First-principles data

Al2LiN6TaW2 (Cmcm, orthorhombic) was studied in r²SCAN, where its magnetization M equals 0.00 Bohr magnetons per atom.

CsSrMnCrN4 (P21/m) was studied in r²SCAN, where its magnetization M equals 0.00 Bohr magnetons per atom.

Within r2SCAN+rVV10, YAcSe3 (Cmcm) is found to have a magnetization M of 0.00 Bohr magnetons per atom.

Within r²SCAN, LiNbSiO5 (P21/c) is found to have a magnetization M of 0.00 Bohr magnetons per atom.